Mg5Se4Te in I4/m by PET-OMAD-S+D3(BJ) (machine-learned potential) -> softest optical mode frequency at q = 0 (negative if unstable) 74.47 cm-1
Sc2Si2O7 in P21/c by DFT-HSE06 -> theoretical minimum vertical band gap 6.910 eV
N3Cl in Cmc21, at 4 GPa by HSE06+D3 -> theoretical minimum vertical band gap 3.546 eV, hole effective mass (harmonic mean over directions) 5.368 m_0
K5PtAuO2 in P4/mmm by GAM -> elastic stiffness c44 8.42 GPa, Poisson's ratio (Hill) 0.262, polycrystalline longitudinal sound velocity 3.134 km/s, vt (polycrystal) 1.781 km/s, ΘD (elastic) 188.8 K
Li2MgGeS4 in I-4 by DFT-r2SCAN -> theoretical bandgap energy 3.37 eV
Sc6ZrSnO2 in Cm by MS0 -> DOS near EF (about ±0.2 eV) 0.872 states/eV per atom
CdCoF5 in Immm, spins alternating (001) planes by DFT-r2SCAN -> atomic volume 14.2 A^3/atom
ZrCuAl in Imma by EAM (force field) -> atomic volume 16.4 A^3/atom